DFT results

With SevenNet-l3i5 (machine-learned potential), we obtain for YNi3GaBi in P-6m2 a volume per atom of 17.3 A^3/atom.
Calculations on ordered In0.25Ga0.25Al0.5P in P-42m with MACE-MPA-0+D3(BJ) (machine-learned potential) yield a volume per atom of 21.6 A^3/atom.
Calculations on breithauptite (nickel antimonide) in P63/mmc with PW91 yield a DOS within ~0.2 eV of EF of 0.516 states/eV per atom and a ⟨vF⟩ of 6.560 10⁵ m/s.
Calculations on ZrTi7Si8 in Pmmm (-1% uniaxial strain along [100]) with PBEsol yield a longest Si–neighbour distance in the first coordination sphere of 2.837 Å and an average lateral strain of 0.294 %.